First-principles data

* potassium lanthanum uranium sulfide K2La2US6 (No. 12): r2SCAN+rVV10 net magnetic moment 0.00 μB/atom
* barium aluminum uranium sulfide Ba2AlUS6 (No. 225): r²SCAN net magnetic moment 0.00 μB/atom
* Sc-Pd-Al compound Sc2Pd3Al9 (No. 15): r²SCAN net magnetic moment 0.07 μB/atom
* Cu2Mn2O7 (C2/c): r2SCAN+U net magnetic moment 0.00 μB/atom
* barium lanthanum titanium oxide BaLaTi2O5 (No. 123): r2SCAN+U net magnetic moment 0.00 μB/atom
* ytterbium iridium oxide YbIrO3 (No. 63): r²SCAN net magnetic moment 0.20 μB/atom
* iron protactinium titanium oxide Fe2PaTiO6 (No. 1): r2SCAN+U net magnetic moment 0.10 μB/atom
* MnSb4Se7 (No. 8): r2SCAN+rVV10 net magnetic moment 0.00 μB/atom
* barium ruthenium oxide Ba6Ru3O14 (No. 143): r²SCAN net magnetic moment 0.00 μB/atom
* niobium telluride Nb5Te8 (No. 12): r2SCAN+rVV10 net magnetic moment 0.13 μB/atom
* protactinium plutonium vanadium oxide PaPuV2O8 (No. 1): r2SCAN+U net magnetic moment 0.58 μB/atom
* lead plutonium chloride PbPuCl6 (No. 148): r2SCAN+rVV10 net magnetic moment 0.50 μB/atom
* cobalt germanide Co19Ge12 (No. 1): r²SCAN net magnetic moment 0.28 μB/atom
* francium copper americium bromide Fr2CuAmBr6 (No. 225): r2SCAN+rVV10 net magnetic moment 0.60 μB/atom
* potassium copper vanadium oxide KCu5V3O13 (No. 2): r²SCAN net magnetic moment 0.00 μB/atom
* strontium nickel hydride Sr2NiH5 (No. 107): r²SCAN net magnetic moment 0.00 μB/atom